Computed values

At the HSE12 level, the (001) surface plane of Au$_2$CuSn$_4$ (space group C2/m) (11.7 Å film) shows a calculated E$_{gap}$ of 0.00 eV. At the DFT-r2SCAN level, the (11$\bar{2}$0) surface plane of PtNiO$_2$ (space group R$\bar{3}$m) (5.7 Å film) (remark: not the ground state) shows a work function of 5.05 eV. At the PBEsol+DMFT level, an Al substitutional on Co in FeCo$_2$InN (space group P2/m) (1 in 12) shows a largest screened d-shell local moment in the paramagnetic phase of 1.683 μB and a max. d-shell μ$_{inst}$ of 2.249 μB. At the DFT-HSE06 level, a neutral Cd vacancy (site 3 of 5) in Cd5ZnSTe5 (space group Pmm2) (24-atom cell) shows a calculated widest DOS gap near the Fermi level E$_F$ of 1.726 eV and a calculated HOMO-LUMO gap of 1.726 eV. According to r²SCAN+rVV10, the (11$\bar{2}$0) surface plane of rhombohedral sodium azide (10.9 Å film) has a surface energy per unit area of 0.33 J/m2. According to rev-vdW-DF2, a neutral S interstitial in Hf3ZrS6Se2 (space group Pm) (24-atom cell, from the pure elements) (remark: doubtful: it includes the strain energy of another functional's geometry) has a defect formation enthalpy ΔH$_f$ of 1.08 eV. According to DFT-PBEsol, Ca$_{10}$Bi$_4$O$_3$ (space group I4/mmm) has a density of states within about 0.4 eV of the Fermi energy of 0.500 states/eV per atom. According to MACE-MPA-0 (machine-learned potential), MgNi$_2$In$_4$ (space group R$\bar{3}$m) has an E$_f$ of -0.09 eV atom⁻¹.